Calculated properties

formula  case  functional  remark  ⁶⁹Ga isotropic hyperfine coupling [MHz]  Ga-69 dipolar hyperfine constant A_dip (A∥ = A_iso + 2A_dip) [MHz]
wurtzite gallium(III) nitride  vacancy on the nitrogen sublattice paired with an iron substitutional on gallium, charge +1, spin 5/2, about Cs symmetry, nucleus: Ga with 4 N at 1.94 to 1.96 Å, 3.19 Å from the atom with the most spin, mean of 2 alike  DD-PBE0 on HSE06 geometries  the isotropic part lacks core polarization  8.33  1.29